r2SCAN gives tetragonal AuMgBa (P4/nmm, tetragonal) a length of lattice vector a of 4.484 Å, a c lattice constant of 9.116 Å, a crystallographic density D_x of 6.496 g/cm3 and an average nearest-neighbor distance ⟨d_NN⟩ of 3.014 Å.